DFT results

Ba3ZnRuIrO9 (P-3m1) by r²SCAN -> V/N 13.7 A^3/atom
CrGaF₃ (#2) by r²SCAN+U+rVV10 -> ⟨q_Bader⟩(Ga) 0.85 e, ⟨q_Bader⟩(Cr) 1.51 e, ⟨q_Bader⟩(F) -0.79 e